First-principles data

We ran r²SCAN on ZnSiO3 [Imm2] (started as Cm) and found that its heat of formation is -2.29 eV atom⁻¹. As measured, ZnSiO3 (phase not stated) has a formation enthalpy of -1260 kJ/mol (298 K).
When L10 GaMn [P4/mmm] is calculated with PW91, the heat of formation is -0.11 eV atom⁻¹.
When In<sub>9</sub>Ni<sub>4</sub>Sm<sub>11</sub> [Cmmm] is calculated with PBE, the heat of formation is -0.51 eV atom⁻¹.
When AgCuBr2 [P-4m2] is calculated with vdW-DF-cx, the heat of formation is -0.36 eV atom⁻¹.
We ran WC on AlCu<sub>2</sub>ScO<sub>4</sub> [C2/m] (remark: doubtful: it includes the strain energy of another functional's geometry) and found that its heat of formation is -2.21 eV atom⁻¹.
When ReGe<sub>2</sub> [C2/m] is calculated with PET-MAD-S 1.6 (machine-learned potential), the heat of formation is 0.03 eV atom⁻¹. Measurements on ReGe2 (phase not stated) find a formation enthalpy of -8.37 kJ/mol (vapor-tension measurements).
When AgNa<sub>2</sub>TlO<sub>2</sub> [I4mm] is calculated with PBEsol, the heat of formation is -0.81 eV atom⁻¹.
We ran SevenNet-0+D3(BJ) (machine-learned potential) on ScLaSb<sub>2</sub>O<sub>6</sub> [R3m] and found that its heat of formation is -2.42 eV atom⁻¹.